1. AlGaN4Sc2 [Cm, #8]: PBEsol average distance from the Ga site to its 6 nearest neighbors 2.168 Å